Simulation summary

Task: estimate the rVV10 result for Nb3Se2Te4 (P3m1, No. 156) (at 2 GPa).
Answer: DOS within ~0.2 eV of E_F 1.056 states/eV per atom

Q: What does optPBE-vdW give for Sr2CuZn (R3m, No. 160) (on the lattice of Ba2CuZn)?
A: The DOS within ~0.2 eV of E_F is 0.693 states/eV per atom and the average band velocity magnitude at E_F is 5.036 10⁵ m/s.

Q: What does r2SCAN+SOC give for Nb4VMo (P-3m1)?
A: The DOS within ~0.2 eV of E_F is 1.262 states/eV per atom.

Task: estimate the PBEsol+D3(BJ) result for LiSnAs (P63mc).
Answer: DOS within ~0.2 eV of E_F 0.292 states/eV per atom

Q: What does r2SCAN+rVV10 give for ordered Zr2Ge0.5Si0.5 (I422, No. 97) (-3% biaxial strain in the (100) plane)?
A: The DOS within ~0.2 eV of E_F is 0.418 states/eV per atom, the E_strain is 32.46 meV atom⁻¹ and the mean in-plane stress σ_∥ (positive = tensile) is -9.227 GPa.

Q: What does PBEsol give for Zr2CO (R-3m, No. 166) (+1% uniaxial strain along [0001])?
A: The DOS within ~0.2 eV of E_F is 0.298 states/eV per atom, the average band velocity magnitude at E_F is 6.701 10⁵ m/s, the polarization-averaged intraband plasma energy is 5.970 eV, the Drude ħω_p (ab-plane component) is 6.776 eV, the free-carrier plasma energy in the c direction is 3.888 eV and the orientation-averaged ρλ product is 11.40 10⁻¹⁶ Ω m².

Task: estimate the HSE06 result for Zr2PdN (R3m, No. 160) (on the lattice of Ti2PdN).
Answer: DOS within ~0.2 eV of E_F 0.289 states/eV per atom and average band velocity magnitude at E_F 5.450 10⁵ m/s

Q: What does HSE06 give for Ba2RhPd (R3m, No. 160)?
A: The DOS within ~0.2 eV of E_F is 0.471 states/eV per atom and the average band velocity magnitude at E_F is 3.700 10⁵ m/s.